{"compound": "ordered Ta0.5Nb0.5W", "space_group": "#216", "system": "Zr(Ta), 12.5% Zr", "method": "HSE06", "density of states N(E) averaged over approximately E_F ± 0.4 eV [states/eV per atom]": 0.637}
{"compound": "TiSn3S5Se3", "space_group": "#1", "system": "neutral V(Se) (site 2 of 3), 24-atom cell", "method": "optB88-vdW", "density of states N(E) averaged over approximately E_F ± 0.4 eV [states/eV per atom]": 0.216}
{"compound": "Ta3Mo3S5NSe6", "system": "two-dimensional crystal, far pair", "method": "r2SCAN", "density of states N(E) averaged over approximately E_F ± 0.4 eV [states/eV per atom]": 0.465, "pair interaction energy E_int (negative values indicate attraction) [eV]": -0.178}
{"compound": "LaAu7Zn5", "space_group": "#5", "system": "neutral V(Au) (next to 6 Au, 2 La and 4 Zn), 26-atom cell", "method": "N12", "density of states N(E) averaged over approximately E_F ± 0.4 eV [states/eV per atom]": 0.378}
{"compound": "Hf3Ta2C5", "space_group": "#12", "method": "LDA", "density of states N(E) averaged over approximately E_F ± 0.4 eV [states/eV per atom]": 0.264}
{"compound": "LaB2C", "space_group": "R-3m", "system": "Ta substituting for La (3-fold site), 1 in 6", "method": "HISS", "density of states N(E) averaged over approximately E_F ± 0.4 eV [states/eV per atom]": 0.164}
{"compound": "CuZnAs", "space_group": "#36", "system": "Si(As), 1 in 8", "method": "MS1", "density of states N(E) averaged over approximately E_F ± 0.4 eV [states/eV per atom]": 0.109}
{"compound": "Ca2PtAu", "space_group": "Fm-3m", "system": "neutral Pt vacancy, 32-atom cell", "method": "HSE12s", "density of states N(E) averaged over approximately E_F ± 0.4 eV [states/eV per atom]": 0.409}
{"compound": "TaCu2Al", "space_group": "P4mm", "method": "LDA", "density of states N(E) averaged over approximately E_F ± 0.4 eV [states/eV per atom]": 0.384}
{"compound": "Ni12Sn3Sb", "space_group": "#123", "system": "Mn(Ni) (site 2 of 5), 8.33% Mn", "method": "LAK", "density of states N(E) averaged over approximately E_F ± 0.4 eV [states/eV per atom]": 0.589, "near-E_F spin polarization [%]": -25.63, "total magnetic moment per cell [μB]": 8.032, "maximum local spin moment [μB]": 3.638}
{"compound": "ScTa2Al4", "space_group": "#139", "method": "r2SCAN-L", "density of states N(E) averaged over approximately E_F ± 0.4 eV [states/eV per atom]": 0.460}
{"compound": "Hf6CN5", "space_group": "#10", "system": "neutral C(N) (site 3 of 3), 24-atom cell", "method": "HSE06", "density of states N(E) averaged over approximately E_F ± 0.4 eV [states/eV per atom]": 0.189}